Simulation summary

CaPd2AsP in I4mm was studied in DFT-r2SCAN, where its plasma frequency equals 4.98 eV, its rms Fermi velocity equals 6.80 ×10⁵ m/s, its resistivity times mean free path equals 13.7 ×10⁻¹⁶ Ω m², its lowest plasma frequency equals 4.39 eV, its highest plasma frequency equals 6.00 eV and its resistivity times mean free path along best axis equals 9.98 ×10⁻¹⁶ Ω m².
Within DFT-r2SCAN, TmAgSn in P-62m is found to have a plasma frequency of 1.73 eV, a rms Fermi velocity of 4.52 ×10⁵ m/s, a resistivity times mean free path of 75.9 ×10⁻¹⁶ Ω m², a lowest plasma frequency of 1.42 eV, a highest plasma frequency of 2.23 eV and a resistivity times mean free path along best axis of 49.2 ×10⁻¹⁶ Ω m².
Within DFT-r2SCAN, PaCuPO in P4/nmm is found to have a plasma frequency of 1.75 eV, a rms Fermi velocity of 1.89 ×10⁵ m/s, a resistivity times mean free path of 35.8 ×10⁻¹⁶ Ω m², a lowest plasma frequency of 1.35 eV, a highest plasma frequency of 1.91 eV and a resistivity times mean free path along best axis of 33.9 ×10⁻¹⁶ Ω m².
HfCrSi in P-62m was studied in DFT-r2SCAN, where its plasma frequency equals 2.93 eV, its rms Fermi velocity equals 3.97 ×10⁵ m/s, its resistivity times mean free path equals 23.4 ×10⁻¹⁶ Ω m², its lowest plasma frequency equals 1.55 eV, its highest plasma frequency equals 4.58 eV and its resistivity times mean free path along best axis equals 9.81 ×10⁻¹⁶ Ω m².
Zr2CuAu in P4mm was studied in DFT-r2SCAN, where its plasma frequency equals 4.60 eV, its rms Fermi velocity equals 5.27 ×10⁵ m/s, its resistivity times mean free path equals 12.6 ×10⁻¹⁶ Ω m², its lowest plasma frequency equals 4.16 eV, its highest plasma frequency equals 4.80 eV and its resistivity times mean free path along best axis equals 11.5 ×10⁻¹⁶ Ω m².
Within DFT-r2SCAN, CaYNi2 in Amm2 is found to have a plasma frequency of 3.43 eV, a rms Fermi velocity of 3.96 ×10⁵ m/s, a resistivity times mean free path of 18.1 ×10⁻¹⁶ Ω m², a lowest plasma frequency of 2.28 eV, a highest plasma frequency of 4.25 eV and a resistivity times mean free path along best axis of 11.0 ×10⁻¹⁶ Ω m².
MnNi4In in F-43m was studied in DFT-r2SCAN, where its plasma frequency equals 5.53 eV, its rms Fermi velocity equals 5.08 ×10⁵ m/s, its resistivity times mean free path equals 9.32 ×10⁻¹⁶ Ω m² and its spin polarisation of current equals 55 %.
La2NiPaS5 in Cmc21 was studied in DFT-r2SCAN, where its plasma frequency equals 0.53 eV, its rms Fermi velocity equals 1.58 ×10⁵ m/s, its resistivity times mean free path equals 338 ×10⁻¹⁶ Ω m², its lowest plasma frequency equals 0.34 eV, its highest plasma frequency equals 0.75 eV and its resistivity times mean free path along best axis equals 198 ×10⁻¹⁶ Ω m².
Within DFT-r2SCAN, FeCo14Ni in Amm2 is found to have a plasma frequency of 6.14 eV, a rms Fermi velocity of 5.23 ×10⁵ m/s, a resistivity times mean free path of 10.3 ×10⁻¹⁶ Ω m², a lowest plasma frequency of 6.07 eV, a highest plasma frequency of 6.26 eV and a resistivity times mean free path along best axis of 9.90 ×10⁻¹⁶ Ω m².
Y3NbRu4 in P4/mmm was studied in DFT-r2SCAN, where its plasma frequency equals 5.00 eV, its rms Fermi velocity equals 7.09 ×10⁵ m/s, its resistivity times mean free path equals 14.3 ×10⁻¹⁶ Ω m², its lowest plasma frequency equals 3.98 eV, its highest plasma frequency equals 5.43 eV and its resistivity times mean free path along best axis equals 12.1 ×10⁻¹⁶ Ω m².
Within DFT-r2SCAN, CaLa3Zn3 in Cmmm is found to have a plasma frequency of 2.14 eV, a rms Fermi velocity of 2.62 ×10⁵ m/s, a resistivity times mean free path of 30.5 ×10⁻¹⁶ Ω m², a lowest plasma frequency of 1.73 eV, a highest plasma frequency of 2.55 eV and a resistivity times mean free path along best axis of 22.5 ×10⁻¹⁶ Ω m².
Within DFT-r2SCAN, Rh2PdSb in P4/mmm is found to have a plasma frequency of 3.18 eV, a rms Fermi velocity of 2.69 ×10⁵ m/s, a resistivity times mean free path of 14.0 ×10⁻¹⁶ Ω m², a lowest plasma frequency of 2.85 eV, a highest plasma frequency of 3.33 eV and a resistivity times mean free path along best axis of 13.0 ×10⁻¹⁶ Ω m².